r2SCAN run on Ta2NbWRu2 (space group No. 65) finished: formation energy per atom = -0.31 eV per atom
HSE06 run on BaHgGa2Al (space group No. 119), constrained to the BaZnGa2Al lattice (remark: without LO-TO splitting) finished: highest optical phonon frequency at Γ = 244 cm^-1
r2SCAN run on K3MgCoBiO6 (space group C2) finished: Γ-point frequency of the computational cell's topmost phonon branch = 525.1 cm^-1, largest single-site spin moment (m_max) = 2.671 μB, mixing enthalpy with respect to C2/m K3Mg2BiO6 and C2/m K3Co2BiO6 = -7.827 meV per atom
HSE06 run on CuInW2O8 (space group No. 15) finished: mean nearest-neighbour (NN) distance of indium for a coordination number of 6 = 2.164 Å
PBEsol run on ErSeF (space group No. 129) finished: formation energy per atom = -2.74 eV per atom
LDA run on AlSiCN (space group P3m1), -2.4% biaxial strain in the (0001) plane finished: mean atomic volume = 9.8 Å^3/atom
TASK run on KGaSe2 (space group C2/c), +0.8% biaxial strain in the (001) plane finished: computed band-gap energy = 3.69 eV
r2SCAN+D4 run on Ba2NF (space group No. 166) finished: mean atomic volume = 22.7 Å^3/atom
MACE-MPA-0+D3(BJ) (machine-learned potential) run on ZnHfO3 (space group No. 161) finished: C44 = 78.11 GPa, ν_VRH = 0.243, polycrystalline longitudinal sound velocity = 5.288 km s⁻¹, vt (polycrystal) = 3.083 km s⁻¹, θD from the mean sound velocity = 448.3 K
r2SCAN run on ScVN2 (space group R-3m), on the lattice of ScTiN2 finished: min. optical phonon freq. at Γ (imag. as negative) = 176.3 cm^-1
r2SCAN run on Al2SbBi (space group No. 122) finished: min. optical phonon freq. at Γ (imag. as negative) = 54.60 cm^-1
r2SCAN run on Mg4IrCu (space group No. 97) finished: mean atomic volume = 18.0 Å^3/atom
vdW-DF3-opt1 run on BaZrAsPO8 (space group No. 8) (remark: doubtful) finished: CBM effective mass = 1.46 m₀
PBEsol run on Ca5AsP7 (space group No. 8) finished: polycrystalline longitudinal sound velocity = 6.159 km s⁻¹, vt (polycrystal) = 3.703 km s⁻¹, θD from the mean sound velocity = 434.6 K
PBEsol run on Y5Ga (space group P4/mmm) (remark: without LO-TO splitting) finished: highest optical phonon frequency at Γ = 150 cm^-1
r2SCAN run on ScCuAg (space group No. 107) finished: phonon contribution to the basal-plane electrical resistivity at 300 K = 10.37 uOhm cm, ρph(300 K) along c = 12.14 uOhm cm, electron-phonon coupling strength λ = 0.176, electron mean free path at 300 K = 14.95 nm